Calculated properties

tantalum(110) on calcium fluoride (111) by r2SCAN+rVV10 with HSE06 band edges -> electron barrier 3.18 eV
Pm-3m BaSnO3(100) on R-3m Ba3V2O8(0001) by r2SCAN+rVV10 -> work of separation 0.915 J/m², shortest distance across 2.11 Å, interface dipole 2.38 eV